Simulation summary

formula; method; remark; BDE at 0 K [eV]
reaction SnCl(OH)(g) → SnCl(g) + OH(g); r²SCAN-D4//ωB97X-D3(BJ); not checked against measurements; 3.95
gas-phase dissociation SiH3(tBu) → SiH3 + tBu; B2GP-PLYP-D3(BJ)//ωB97X-D3(BJ); not checked against measurements; 3.29